DFT results

Within optB88-vdW//r2SCAN+rVV10, the reaction C4H10O3P* + H2 → BuPO3H2 + H* at a full inhibitor layer of butylphosphonic acid (bound by BuPO3H2 → PC4H10O3* + ½ H2; 5.7 per nm²) on bare Ru(0001) (1.57 nm² cell) (remark: r2SCAN+rVV10 missed its lab check on layers' densities and losses; includes a rearrangement of the surface) is found to have an activation energy from the adsorbed state of 0.98 eV.

Within r2SCAN+rVV10, one Kr atom in Si2N2O in the amorphous state (at rest in the lowest-energy site of one cell, centered 2.68 Å from the nearest atom of the pristine glass, shortest contact Kr–N 2.81 Å) (remark: a learned potential made the glass; bonds of the glass change; counted from a lower form of the glass) is found to have a maximum guest harmonic frequency in the frozen-host approximation of 140 cm^-1, a 2nd highest harmonic frequency from the guest-only partial Hessian of 110 cm^-1 and a harmonic vibrational frequency of the guest's 3rd highest mode with the glass atoms frozen of 70 cm^-1.

gaseous TaF4(OSiMe3) (name: tetrafluoro(trimethylsiloxo)tantalum) was studied in ωB97X-D3(BJ), where its largest angle subtended at Ta by F and O equals 113 degrees.

Within r2SCAN, an In atom (bonded to 6 O; 2.66 Å from the defect) at an O vacancy holding two H (charge +2; as one H on metal and a hydroxyl; the missing O was bonded to 3 In; nearest metals In at 1.9 Å, In at 2.1 Å, In at 2.3 Å, In at 3.1 Å and Ga at 3.3 Å) in amorphous indium gallium zinc oxide with an atomic ratio of In:Ga:Zn = 2:1:1 (remark: such values missed their lab check, which had only other elements; a learned potential made the glass) is found to have a ¹¹⁵In quadrupolar coupling constant C_Q of 271 MHz and an asymmetry parameter η of the electric field gradient tensor of 0.21.

the gas-phase reaction Cr(Me-amd)3 → Cr(Me-amd)2 + Me-amd (Me-amd: N,N'-dimethylacetamidinato) was studied in PBE0-D3(BJ) (remark: not checked against measurements), where its bond-breaking enthalpy at 298 K equals 257.0 kJ/mol and its entropy of reaction at 298 K and 1 bar equals 168 J/(mol K).

the gas-phase dissociative electron attachment e⁻ + AlMe2(NEt2) → AlMe(NEt2) + CH3⁻ was studied in r2SCAN-D4//ωB97X-D3(BJ) (remark: not checked against measurements), where its thermochemical threshold E_th(0 K) equals 3.41 eV.

the K + Lu system (two neutral atoms in free space) (putative electronic ground state) was studied in scalar-relativistic r2SCAN, where its energy gap between the two lowest electronic configurations found at 0.3 Å equals 0.64 eV, its energy gap between the two lowest electronic configurations found at 0.35 Å equals 0.12 eV, its energy gap between the two lowest electronic configurations found at 0.4 Å equals 0.06 eV, its energy gap between the two lowest electronic configurations found at 0.45 Å equals 0.53 eV, its energy gap between the two lowest electronic configurations found at 0.5 Å equals 0.51 eV and its energy gap between the two lowest electronic configurations found at 0.6 Å equals 0.36 eV.

the gas-phase dissociative ionization e⁻ + MoMe → Mo + CH3⁺ + 2 e⁻ was studied in ωB97M-V//ωB97X-D3(BJ) (remark: not checked against measurements), where its thermochemical threshold E_th(0 K) equals 11.81 eV.

Within LAK on r2SCAN geometries, a Ga atom (bonded to 4 O; 3.46 Å from the defect) at an O vacancy holding one H (charge +1; as H on metal; the missing O was bonded to 2 In and 1 Zn; nearest metals Zn at 2.1 Å, In at 2.1 Å, In at 2.1 Å, Ga at 3.0 Å and Zn at 3.5 Å) in amorphous InGaZnO4 (cooled at 3 K/ps) (remark: such values missed their lab check; a learned potential made the glass) is found to have a ⁷¹Ga NMR quadrupolar coupling parameter C_Q of 17.3 MHz.

Within scalar-relativistic CCSD(T), the Ga + Zr system (two neutral atoms in free space) (spin-polarized (unrestricted), lowest state found) (remark: unlike r2SCAN's) is found to have a number of excess majority-spin electrons at a distance of 1 Å of 1 and a number of excess majority-spin electrons at a distance of 2 Å of 1.

Within r2SCAN+rVV10 with PBEsol's Born charges and ε∞, anatase TiO2 co-doped with 4 Al and 4 Sb on Ti sites per 8 formula units (lowest-energy configuration found, relaxed to zero stress, space group P2/c, parent anatase axes with a ≤ b, single domain at 0 K and constant strain) (remark: this method missed its lab check) is found to have a large-signal permittivity along b over ±1 MV/cm of 9.23, a field-induced polarization along b at 1 MV/cm of 0.73 μC/cm² and a stored energy density at 1 MV/cm along the b axis of 0.37 J/cm³.

Within HSE06, a W_Ce center in cubic ceric oxide (remark: this charge state isn't settled) is found to have a minimum W–O interatomic distance in charge state +3 of 1.81 Å and an off-centre displacement of the W atom at charge +3 of 0.16 Å.

an O-vacancy defect near the SiO2–4H-SiC(11-20) interface (interface 1, depth 3.9 Å into a-SiO2, 2 silicon neighbors) was studied in HSE06 (remark: one site in one model), where its M_tot (spin) for charge state 0 equals 0.00 μ_B and its shortest Si–Si internuclear distance across the vacancy with defect charge q = 0 equals 2.49 Å.

Within ωB97M-V//ωB97X-D3(BJ), gaseous TaCl2(OMe) (name: dichloro(methoxo)tantalum) (remark: spin-contaminated) is found to have a spin multiplicity of the ground state of 1.

gaseous Ga2(tBu)2(NEtMe)2Cl2 (from the crystal with space group P-421c, 4 formula units per primitive cell, hypothetical packing copied from the Al analogue) was studied in rev-vdW-DF2, where its dipole moment equals 5.12 D, its ⟨Ga–Cl⟩ equals 2.209 Å, its ⟨Ga–C⟩ equals 2.011 Å and its ⟨Ga–N⟩ equals 2.041 Å.

The etch step (*N)2(*NH)SiF + HF(g) + H2O(g) → (*N)(*NH)SiF2 + *NH + H2O(g) (HF breaking the Si-N back bond (to *N), with H2O as the proton's relay) on a-Si3N4 surface model with 4.3 NH2 sites and 4.3 NH sites per nm² (reacting Si: initial d(Si-F) = 1.61 Å, d(Si-N) = 1.70, 1.78, 1.82 Å, 1.78 Å bond broken, 1.16 nm² supercell) was studied in r2SCAN+rVV10 (remark: one patch of a glass that a learned potential made; one site of one small amorphous model; the surface is metastable, as it has a lower form), where its change in zero-point energy from the adsorbed reactant to the transition state equals -0.05 eV, its zero-point energy difference, transition state minus isolated reactants equals 0.14 eV and its zero-point energy correction to the co-adsorption energy of the two reactant molecules equals 0.19 eV.

Within r2SCAN, the Σ59 (7-13)[11-2] symmetric tilt grain boundary in CsCl-type RuAl is found to have a nearest-neighbour Al–Al spacing (minimum) of 2.55 Å, a min. Al-Ru interatomic distance, d_min of 2.38 Å and a nearest-neighbour Ru–Ru spacing (minimum) of 2.30 Å.

A K_C center in C (carbon) [#227] was studied in HSE06, where its minimum K–C interatomic distance in charge state -2 equals 1.91 Å and its off-centre displacement of the K atom at charge -2 equals 0.35 Å.

the surface reaction AlH3Br(ads) + TiBr3(ads) → TiHBr3(ads) + AlH2Br(ads) on Al-terminated Al3Ti(110) was studied in harmonic transition-state theory on optB88-vdW//rev-vdW-DF2 (remark: the same calculation in rev-vdW-DF2 missed its lab check on barriers; no saddle was found on the path), where its common logarithm of the rate constant of the back reaction in s⁻¹ per site, at 300 °C and unit coverages equals 8.0.

Within r2SCAN+rVV10, a single Pd_ad on clean Al2O3(0001) (α phase) (adsorbed without reacting with the surface) (remark: this method missed its lab check) is found to have an adatom binding energy E_b, free-atom reference (positive = bound) of 1.84 eV.

Within r2SCAN, a Ga atom (with a share of the trapped electrons; neighbours O at 1.91, 1.94, 2.10 and 2.25 Å; nearest metal Ga at 2.96 Å; 1.5 Å from the defect) at an O vacancy (charge 0; the missing O was bonded to 3 Ga; nearest metals Ga at 1.5 Å, Ga at 1.7 Å, Ga at 2.3 Å, Ga at 3.1 Å and Zn at 3.1 Å) in amorphous indium gallium zinc oxide with an atomic ratio of In:Ga:Zn = 1:4:1 (remark: not checked against measurements; a learned potential made the glass; with the core hole its sign may differ) is found to have an initial-state Ga 1s binding energy relative to the average for gallium in the defect-free film of 0.18 eV and an initial-state ΔBE(Ga 1s) vs. the same atom without the defect of -0.02 eV.

Within HSE06 (partly with r2SCAN force constants) + T-matrix and Boltzmann transport, a Sc_Ga center in zinc-blende gallium monoarsenide (N_defect = 1E+20 cm-3, zero defect charge) (remark: the same calculation in r2SCAN missed its lab check; from a small supercell, whose images affect the defect strongly) is found to have a κ_lat at room temperature with the defects modeled as pure mass disorder of 43.6 W m⁻¹ K⁻¹ and a LTC at room temperature with the defect modelled solely by changes in interatomic force constants of 27.4 W m⁻¹ K⁻¹.

a substrate-free ultrathin HfO2 film (polar orthorhombic Pmn21 parent phase, (011) orientation, 5 cation layers) (indexed on a 3.4 × 5.1 × 3.8 Å cell, with 1 × (OH⁻ added on the positive face and H⁺ added on the negative face) per 43 Å² cell, faces named by its polarization as cut) was studied in PBEsol on r2SCAN+rVV10 geometries (remark: not checked against measurements; the film left that phase as it relaxed, and what it became depends on the search; sensitive to the arrangement of H), where its vacuum level difference between the polar faces (positive minus negative) equals -1.07 eV.

An O atom (neighbours Ga at 1.84 Å (which has 4 O), Zn at 1.91 Å (4 O), In at 2.12 Å (5 O)) in amorphous indium gallium zinc oxide with an atomic ratio of In:Ga:Zn = 1:1:2 (undefected host, quenched structure no. 3, broadening width 1 eV, energies corrected to reproduce the experimental peak in ZnO) was studied in r2SCAN with half a core hole (remark: such values missed their lab check; a learned potential made the glass), where its O K-edge absorption onset at a cross section of 0.25 Mb equals 532.06 eV, its absorption-weighted mean photon energy ⟨E⟩ at the O K edge from 528 to 548 eV equals 538.99 eV, its energy position of peak 1 of 2 in the O K-edge X-ray absorption near-edge structure equals 533.7 eV and its O K-edge XAS peak position (peak 2 of 2) equals 538.6 eV.